Task: estimate the HSE06@PBE result for Mo₃WSe₂Te₆ in Pm, no. 6 (under biaxial strain of -0.5% in the (001) plane).
Answer: computed VBM–CBM gap 1.16 eV

Task: estimate the LDA result for ReWSe₄ (rhenium tungsten selenide) in P6̄m2, no. 187.
Answer: computed VBM–CBM gap 0.00 eV

Q: What does r2SCAN give for RuZrLaKO₆ in F4̄3m, no. 216?
A: The computed VBM–CBM gap is 0.00 eV.

Q: What does r2SCAN give for ScTiN₂ (scandium titanium nitride) in P4/mmm, no. 123 (at 5 gigapascals)?
A: The computed VBM–CBM gap is 0.00 eV.